DFT results

CuIn$_2$Al$_3$O$_8$ [Cm, no. 8] | PBE | shortest Al–X distance (X in the first shell): 1.790 Å | largest Al–ligand distance in the first coordination shell: 1.996 Å
ZnAl$_6$SnN$_8$ [Pm, no. 6] | PBE | shortest Al–X distance (X in the first shell): 1.868 Å | largest Al–ligand distance in the first coordination shell: 1.971 Å